We ran MACE-MPA-0 (machine-learned potential) on ScPb2BiO6 [Fm-3m] and found that its volume is 14.7 Å³/atom.